Calculated properties

Crystal  Symmetry  System  Method  Remark  Result
AgGaTe2  P3m1  -  PBEsol  -  DOS within ~0.4 eV of EF 0.308 states/eV per atom
Ti2PdZn  P4/mmm  -  PBEsol  -  DOS within ~0.4 eV of EF 1.092 states/eV per atom
VWFe4Al2  P4/mmm  1 + 1 superlattice  r²SCAN  doubtful  DOS within ~0.4 eV of EF 0.476 states/eV per atom; spin polarisation near the Fermi level 77.71 %
Mo1 S4 Ta1  Cm  -  optB88-vdW  -  DOS within ~0.4 eV of EF 0.493 states/eV per atom
Al2 Ga1 Ge1 Ni4  P4/mmm  (2,2) superlattice  WC  -  DOS within ~0.4 eV of EF 0.394 states/eV per atom
In1 Li2 Sb1  P4/mmm  -  PBE+D3  -  DOS within ~0.4 eV of EF 0.297 states/eV per atom
Hf2 S2 Se1 Te1  P3m1  -  PBEsol  -  DOS within ~0.4 eV of EF 0.168 states/eV per atom
Al1 As2 Ga2 In1 N2  Pc  (2,2) superlattice  PBE+D3+SOC  -  DOS within ~0.4 eV of EF 0.135 states/eV per atom
Cl1 Li1 N1 Nb1  P6̄m2  -  PBEsol  doubtful  DOS within ~0.4 eV of EF 0.430 states/eV per atom
Zr2Ta2C2PN  P4/mmm  1 + 1 superlattice  LAK  -  DOS within ~0.4 eV of EF 0.330 states/eV per atom
Ge3 Sn1  P3m1  -  PBEsol  -  DOS within ~0.4 eV of EF 0.132 states/eV per atom
Pt1 S1 Se1 Sn1 Te2  P3m1  (1,1) superlattice  PBEsol  -  DOS within ~0.4 eV of EF 0.400 states/eV per atom
C4 Hf1 Nb1 Ta2 V2  Pm  (1,1) superlattice  r²SCAN  -  DOS within ~0.4 eV of EF 0.294 states/eV per atom
Cu1 Pt1  P4/mmm  (1,1) superlattice  PBE  doubtful  DOS within ~0.4 eV of EF 0.855 states/eV per atom
Al1 In1 N2 Ti4  P6̄m2  (1,1) superlattice  PBEsol  -  DOS within ~0.4 eV of EF 0.473 states/eV per atom
1T-titanium diselenide  P3̄m1  -  LDA  -  DOS within ~0.4 eV of EF 0.343 states/eV per atom
Hf1 N2 Ti1  P3̄m1  -  LDA  -  DOS within ~0.4 eV of EF 0.444 states/eV per atom
C2 N2 Nb1 Ta1 Zr2  Pm  (1,1) superlattice  r²SCAN  -  DOS within ~0.4 eV of EF 0.295 states/eV per atom
HfZrN2  C2/m  -  PBE  -  DOS within ~0.4 eV of EF 0.320 states/eV per atom
Ga2 In2 P1 Sb3  Cmm2  (1,1) superlattice  PBEsol  -  DOS within ~0.4 eV of EF 0.057 states/eV per atom
Ru2 Sn1 Zn1  P4/mmm  -  MS2  -  DOS within ~0.4 eV of EF 0.971 states/eV per atom
Nb1 P1 S2 Sb1 Ta1  Cm  (1,1) superlattice  PBEsol  doubtful: the average over energy may be far from the value at the Fermi level itself, and can even change the other way  DOS within ~0.4 eV of EF 0.405 states/eV per atom
heazlewoodite-type trinickel diselenide  -  -  PBEsol  -  DOS within ~0.4 eV of EF 0.476 states/eV per atom
Si2 Ta1 Zr1  Pmn2₁  -  PBEsol  -  DOS within ~0.4 eV of EF 0.443 states/eV per atom